Task: estimate the DFT-HSE06 result for neutral V_Mg in rhombohedral MgPd4ScSn2 (R-3m) (32-atom supercell).
Answer: density of states within about 0.4 eV of the Fermi energy 0.363 states/eV per atom

Task: estimate the DFT-PBEsol result for trigonal HfMoS6Zr (P312).
Answer: density of states within about 0.4 eV of the Fermi energy 0.627 states/eV per atom

Task: estimate the r2SCAN+SOC result for I_S in tetragonal S4V5 (I4/m) (1-in-12 replacement).
Answer: density of states within about 0.4 eV of the Fermi energy 0.648 states/eV per atom

Task: estimate the HISS result for neutral V_Sc (7-fold site) in orthorhombic SSc2Si (Cmcm) (32-atom supercell).
Answer: density of states within about 0.4 eV of the Fermi energy 0.353 states/eV per atom

Task: estimate the r2SCAN+D3(BJ)-ATM+SOC result for YPtCuGa2 (P4/nmm).
Answer: density of states within about 0.4 eV of the Fermi energy 0.480 states/eV per atom

Q: What does DFT (LDA) give for neutral Pd_Hf in tetragonal FeHfPd6 (P4/mmm) (32-atom supercell)?
A: The density of states within about 0.4 eV of the Fermi energy is 0.847 states/eV per atom, the spin polarization near the Fermi level is -20.25 %, the total spin moment per cell is 16.18 μ_B and the maximum local spin moment is 3.270 μ_B.

Q: What does GFN1-xTB (tight binding) give for Co_Si (site 4 of 10) in trigonal Ge2Si5Sn (P3m1) (1-in-30 replacement)?
A: The density of states within about 0.4 eV of the Fermi energy is 0.214 states/eV per atom.

Q: What does DFT-PBEsol give for Sc6InAl5 (C2/m)?
A: The density of states within about 0.4 eV of the Fermi energy is 0.545 states/eV per atom.

Task: estimate the revTPSS result for neutral Pt_Al (next to 1 Cu and 3 Pt) in monoclinic Al4CuPt (C2/m) (36-atom supercell).
Answer: density of states within about 0.4 eV of the Fermi energy 0.355 states/eV per atom

Task: estimate the DFT-PBEsol result for S_Se in tetragonal CLa5Se4 (I4) (1-in-12 replacement).
Answer: density of states within about 0.4 eV of the Fermi energy 0.459 states/eV per atom

Task: estimate the r2SCAN+rVV10 result for Zn_Ni in CuAu-type NiPt (1-in-16 replacement).
Answer: density of states within about 0.4 eV of the Fermi energy 0.991 states/eV per atom, spin polarization near the Fermi level -59.19 %, total spin moment per cell 19.48 μ_B and maximum local spin moment 1.025 μ_B

Task: estimate the vdW-DF3-opt2 result for Mn_Mo in hexagonal Al5Mo (P6322) (doped with 25% manganese).
Answer: density of states within about 0.4 eV of the Fermi energy 0.235 states/eV per atom

Task: estimate the DFT-r2SCAN result for neutral V_Zn (site 2 of 3) in hexagonal AlZn7 (P-6m2) (48-atom supercell).
Answer: density of states within about 0.4 eV of the Fermi energy 0.203 states/eV per atom

Q: What does r2SCAN+rVV10 give for orthorhombic CuGe4Zr2 (Cmcm)?
A: The density of states within about 0.4 eV of the Fermi energy is 0.279 states/eV per atom.

Q: What does DFT (LDA) give for Ti19MnGe14 (P312)?
A: The density of states within about 0.4 eV of the Fermi energy is 0.759 states/eV per atom, the spin polarization near the Fermi level is 2.42 % and the maximum local spin moment is 1.637 μ_B.

Task: estimate the r2SCAN+SOC result for monoclinic GeInRh8Sc4Zn2 (C2/m).
Answer: density of states within about 0.4 eV of the Fermi energy 0.245 states/eV per atom